When an O atom (neighbours Ga at 1.83 Å (which has 4 O), In at 2.09 Å (5 O), In at 2.19 Å (5 O)) in low-density a-InGaZnO₄ model with ρ = 5.24 g·cm⁻³ (defect-free, melt-quenched sample 4, broadened by 1 eV, energy scale aligned to the experimental peak of ZnO) is calculated with r2SCAN with half a core hole (remark: such values missed their lab check; a learned potential made the glass), the O K-edge NEXAFS peak position (5th of 5) is 546.1 eV.